First-principles data

Ag5Pb2O6 (P-31m)
functional: r2SCAN
rms group velocity of electrons at the Fermi energy: 6.02 10⁵ m/s

Ni3P-type Ta3Ge
functional: r2SCAN
rms group velocity of electrons at the Fermi energy: 1.76 10⁵ m/s

MnCuAs2 (P-3m1)
functional: r2SCAN
rms group velocity of electrons at the Fermi energy: 6.41 10⁵ m/s

Zr2PtN (Cmcm)
functional: r2SCAN
rms group velocity of electrons at the Fermi energy: 3.79 10⁵ m/s
plasma energy ratio max(ħω_p)/min(ħω_p): 1.71